Simulation summary

zirconium monosilicide (No. 65) by DFT (LDA) -> density of states N(E) averaged over approximately E_F ± 0.2 eV 0.453 states/eV per atom, ⟨v_F⟩ 4.923 10⁵ m/s
PdNiGe2 (palladium nickel germanide) (No. 31), -2.4% uniaxial deformation along [010] by DFT-PBE -> density of states N(E) averaged over approximately E_F ± 0.2 eV 0.310 states/eV per atom
intermetallic CoCu (No. 194) by DFT-PBEsol -> density of states N(E) averaged over approximately E_F ± 0.2 eV 0.996 states/eV per atom, ⟨v_F⟩ 3.264 10⁵ m/s, spin polarization P close to the Fermi level -66.65 %, largest atomic spin magnetic moment 1.617 μB
PtPd3SiGe3 (No. 6) by DFT (LDA) -> density of states N(E) averaged over approximately E_F ± 0.2 eV 0.294 states/eV per atom
Co2NiSi6 (P-3m1) by DFT-PBEsol -> density of states N(E) averaged over approximately E_F ± 0.2 eV 0.221 states/eV per atom
CsCl-type IrAl, P = 7.5 GPa by DFT-PBE -> density of states N(E) averaged over approximately E_F ± 0.2 eV 0.261 states/eV per atom, ⟨v_F⟩ 4.617 10⁵ m/s
intermetallic AgCu2Sn (No. 38), (100) in-plane biaxial strain of +0.75% by optB88-vdW -> density of states N(E) averaged over approximately E_F ± 0.2 eV 0.276 states/eV per atom, elastic strain energy 0.624 meV per atom, average in-plane stress (tensile positive) 0.860 GPa
TaSn2S6 (tantalum tin sulfide) (No. 164) by PBE+D3(BJ) -> density of states N(E) averaged over approximately E_F ± 0.2 eV 0.230 states/eV per atom
monoclinic Cr3Se4 (C2/m), -1% uniaxial strain along [010] by DFT-PBE -> density of states N(E) averaged over approximately E_F ± 0.2 eV 0.328 states/eV per atom, spin polarization P close to the Fermi level 73.41 %, largest atomic spin magnetic moment 3.366 μB, elastic strain energy 0.599 meV per atom, σ (uniaxial, tension positive) -0.917 GPa; vs experiment: unstrained Cr3Se4 (C2/m): ordered moment 3 μB (for Cr, 4.2 K, Cr II site)
NbSnS2Se2, isolated sheet by WC -> density of states N(E) averaged over approximately E_F ± 0.2 eV 0.457 states/eV per atom
CsSrWNbO6 (No. 216) by DFT-PBEsol -> density of states N(E) averaged over approximately E_F ± 0.2 eV 0.243 states/eV per atom
YPt3B (yttrium platinum boride) (No. 166) by DFT (LDA) -> density of states N(E) averaged over approximately E_F ± 0.2 eV 0.453 states/eV per atom
intermetallic EuPt3 (No. 225) by DFT-PBEsol (remark: doubtful) -> density of states N(E) averaged over approximately E_F ± 0.2 eV 1.530 states/eV per atom, spin polarization P close to the Fermi level 46.85 %
CoCuC2 (cobalt copper carbide) (No. 38) by RPBE -> density of states N(E) averaged over approximately E_F ± 0.2 eV 0.682 states/eV per atom, ⟨v_F⟩ 2.090 10⁵ m/s, spin polarization P close to the Fermi level -25.51 %, largest atomic spin magnetic moment 1.233 μB
Co3Fe (Pm-3m) by DFT (r2SCAN) -> density of states N(E) averaged over approximately E_F ± 0.2 eV 0.583 states/eV per atom, ⟨v_F⟩ 4.979 10⁵ m/s, spin polarization P close to the Fermi level -58.50 %, largest atomic spin magnetic moment 2.869 μB
TaNb3Si3Ge (No. 6), uniaxial [001] strain of +2.4%, laterally clamped by DFT (r2SCAN) -> density of states N(E) averaged over approximately E_F ± 0.2 eV 0.392 states/eV per atom, elastic strain energy 8.396 meV per atom, σ (uniaxial, tension positive) 6.786 GPa